First-principles data

| Compound | Space group | Method | Volume [Å³/atom] |
|---|---|---|---|
| VTaN2 | #25 | RPBE | 10 |